crystal & space group & system & theory & remark & result & measured \\
\hline
Ni3Ge(100) & I4/mmm & 3.6 Å film & rev-vdW-DF2 & doubtful: it includes the strain energy of another functional's geometry & specific surface energy 2.06 J/m^2 & - \\
Ba2HgAsBi & Cmc21 & - & SevenNet-l3i5+D3(BJ) (machine-learned potential) & - & lowest optical phonon frequency at Γ (imaginary shown as negative) 18.05 cm⁻¹ & - \\
InAlSe2 & Cc & - & r²SCAN & doubtful: it includes the strain energy of another functional's geometry & E_form -0.75 eV atom⁻¹ & - \\
molybdenum trioxide-II & P21/m & - & HSE & - & calculated widest band gap in the vicinity of the Fermi level 3.066 eV; calculated HOMO-LUMO gap 3.066 eV & MoO3 (Pnma): band gap 3.1 eV (n-type) \\